Within DD-RSH-CAM, interstitial Cu in wurtzite CdS (space group P63mc) is found to have a distance from the Cu atom to its nearest neighbour, S (charge +2) of 2.26 Å and a distance from the Cu atom to its nearest neighbour, S (charge +1) of 2.32 Å.